Computed values

Crystal  Symmetry  Case  Theory  Result
Zr3VSe8  R-3m  -  rVV10  electronic density of states near the Fermi level (within about 0.4 eV) 0.402 states/eV per atom; spin polarization near EF 65.34 %; Voigt–Reuss–Hill shear modulus 12.64 GPa; isotropic Young's modulus in the Voigt–Reuss–Hill (VRH) scheme 33.74 GPa; elastic tensor component C11 93.94 GPa; elastic tensor component C12 24.83 GPa
Rh2CuSe4  #227  -0.75% biaxial strain in the (100) plane  PBEsol  electronic density of states near the Fermi level (within about 0.4 eV) 0.440 states/eV per atom; E(ε) − E(0) 0.668 meV per atom; average in-plane stress (σxx + σyy)/2 (tensile > 0) -0.775 GPa